Simulation summary

| Formula | Symmetry | Method | Result |
|---|---|---|---|
| BiSe2Br4 | P-1 | r2SCAN+rVV10 | energy above the convex hull 7 meV atom⁻¹; energy of cohesion 2.47 eV atom⁻¹; theoretical density 4.87 g/cm^3; ΔH_f (incl. SOC) -0.433 eV atom⁻¹ |
| Rb2SnI2Cl2 | I4/mmm | r2SCAN+rVV10 | electron effective mass 0.34 m_0 |